InGaSb2 in P3m1, (11-20) surface, 8.9 Å film by DFT (r2SCAN) → E_vac − E_CBM 3.82 eV
orthorhombic TlI, sheet, 4-layer-thick film by rev-vdW-DF2 → E_vac − E_CBM 3.15 eV [measured: TlI (Cmcm): electron affinity 3 eV (p-type)]
(100) AlGa2N3 surface in Imm2, No. 44, 4.7 Å thick layer by DFT (PBE) → E_vac − E_CBM 3.97 eV
(11-20) ordered GaAs0.8Sb0.2 surface in R3m, No. 160, 8.1 Å thick layer by WC → E_vac − E_CBM 3.90 eV
ordered In0.5Ga0.5S in P3m1, No. 156, sheet, 1-layer-thick film by DFT (LDA) (remark: doubtful) → E_vac − E_CBM 4.46 eV
BiSbOS2, sheet by HSE06+D3(BJ) (remark: doubtful) → E_vac − E_CBM 2.83 eV
(11-20) Ga2BAs3 surface in P3m1, No. 156, 3.9 Å thick layer by DFT (PBEsol) → E_vac − E_CBM 3.82 eV
(10-10) InGaAl2O6 surface in P-3m1, No. 164, 11.0 Å thick layer by PBE+D3(BJ) → E_vac − E_CBM 4.35 eV
(11-20) CdSiN2 surface in R3m, No. 160, 9.5 Å thick layer by DFT (LDA) → E_vac − E_CBM 5.05 eV
Sn2GeS2Se4, neutral Ge-on-Sn antisite (next to 3 S and 3 Se) in a sheet, 27-atom cell by DFT (LDA) (remark: doubtful) → E_vac − E_CBM 5.69 eV
YSc2InN4 in I-4m2, (100) surface, 4.6 Å film by RPBE → E_vac − E_CBM 2.01 eV
(110) rocksalt PbSe surface in Fm-3m, No. 225, 8.8 Å thick layer by r2SCAN+rVV10 → E_vac − E_CBM 3.43 eV [measured: PbSe (Fm-3m): electron affinity 4.2 eV]